{"formula": "MoNb3O8", "sg": "Cmmm, No. 65", "xc": "DFT-r2SCAN", "remark": "doubtful: the cells may be in different spin or electronic states, so their differences needn't come from the stated change", "density of states within about 0.4 eV of the Fermi level [states/eV per atom]": 0.263, "spin polarisation near the Fermi level [%]": -42.11, "largest spin moment on one atom [μB]": 1.993}
{"formula": "Cu5In3O4", "sg": "C2/m, No. 12", "case": "external pressure of 20 GPa", "xc": "DFT-r2SCAN", "density of states within about 0.4 eV of the Fermi level [states/eV per atom]": 0.258}